Calculated properties

compound & system & functional & remark & result \\
\hline
reaction RuH2(PF3)4(g) + 1/2 [Al(N(CH3)2)3]2(g) → RuAl(s) + 3/2 HN(CH3)2(g) + 4 PF3(g) + 3/2 CH3NCH2(g) + H2(g) & - & ωB97M(2) with measured sublimation enthalpies and rev-vdW-DF2's formation energy of the solid & the same calculation in ωB97M-V missed its lab check & reaction enthalpy at 298 K 4.95 eV \\
gas-phase ion-pair formation e⁻ + Ru(CO)(CNMe) → Ru(CNMe)⁻ + CO⁺ + e⁻ & CNMe: methyl isocyanide & CCSD(T)//ωB97X-D3(BJ) & not checked against measurements; some of this molecule's thresholds have a large triples correction; a ground state's spin is unsure; spin-contaminated & thermochemical threshold energy at 0 K 14.97 eV \\